Na2(NH3)3BC3N3 (Cmc21) was studied in r2SCAN+rVV10, where its mean electron effective mass equals 2.50 m_e.

Within r²SCAN, LiCa3Si2N5 (C2/c) is found to have a mean Bader basin volume (Li) of 3.3 Å³, a mean Bader basin volume (Ca) of 12.2 Å³, a mean Bader basin volume (Si) of 3.4 Å³ and a mean Bader basin volume (N) of 17.8 Å³.

Within r2SCAN+rVV10, C17H16N4S (P-1) is found to have an electron mass (at 5° from b) of 1.6 m_e, an electron mass (at 28° from [1−11]) of 5.9 m_e and an electron mass (at 16° from the normal to the ab plane) of 25 m_e.

GaPO4 (gallium phosphate) (Cc) was studied in r²SCAN, where its distance to the next valence band equals 0.00 eV.